Computed values

orthorhombic FeCo₂B [Pna2₁] by r2SCAN => density of states within about 0.4 eV of the Fermi level 0.722 states/eV per atom, spin polarisation near the Fermi level -60.55 %, largest spin moment on one atom 2.560 μB, energy of mixing from Fe3B and Co3B in the Pnma structure -0.740 meV/atom
Rb2SrSnTe4 [I-42m], (001) surface, 15.9 Å film by HSE06 => electron affinity 3.9 eV
tetragonal Pt₄AuCu [P4/mmm] by PBEsol => volume 15 Å³ per atom
chalcopyrite CuAlS2 [I-42d], W substituting for Al, 1 in 8 by r2SCAN => net spin moment of the cell 1 μB, largest spin moment on one atom 0.572 μB
CdHg2S3 [I-4m2], neutral S interstitial, 30-atom cell, from the pure elements by r²SCAN+D4 => formation energy 1.1 eV
Nb2VSe4 [C2/m], (010) surface, 3.4 Å film by PBEsol+DMFT (remark: not the ground state) => theoretical band gap 0.0 eV
HfTi3C2 [P-3m1], neutral C vacancy (next to 6 Ti), 36-atom cell by r2SCAN => density of states within about 0.4 eV of the Fermi level 0.782 states/eV per atom
PdNi2Si4 [R-3m], Ga substituting for Si (9-fold site), 1 in 16 by HSE06 => density of states within about 0.4 eV of the Fermi level 0.223 states/eV per atom